With DD-RSH-CAM, we obtain for Bi on Al's site in GaAl3P4 (P-43m) (an ordered alloy) a nearest-neighbor Bi-P distance (charge state +2) of 2.56 Å, an off-center distance of the Bi dopant, charge state +2 of 0.00 Å, a nearest-neighbor Bi-P distance (charge state +1) of 2.63 Å and an off-center distance of the Bi dopant, charge state +1 of 0.00 Å.